DFT results

DFT-LDA run on Ir4Sb4SeS3 (R3) (remark: doubtful: it includes the strain energy of another functional's geometry) finished: IrSbSe–IrSbS mixing energy (P213 endmembers as reference) = 9.107 meV/atom